DFT results

ZnNaP (P4/nmm) was studied in r2SCAN, where its ε$_s$ equals 16.
Within r2SCAN, Nd(OH)$_2$Cl (neodymium hydroxychloride) (P2$_1$/m) is found to have an ε$_s$ of 9.
Within r2SCAN, ScLaTeO$_6$ (P-31c) is found to have an ε$_s$ of 15.
BiPtSbO6 (P-31c, #163) was studied in r2SCAN, where its ε$_s$ equals 21.